Crystal & Theory & Ba 5d partial density of states at the Fermi level per eV per Ba atom & Gd 5d partial density of states at the Fermi level per eV per Gd atom & Gd 4f partial density of states at the Fermi level per eV per Gd atom & Cu 3d partial density of states at the Fermi level per eV per Cu atom & O 2p partial density of states at the Fermi level per eV per O atom \\
\hline
GdBCO (Ba$_2$GdCu$_3$O$_7$) & DFT-r2SCAN & 0.015 & 0.009 & 0.010 & 0.32 & 0.21 \\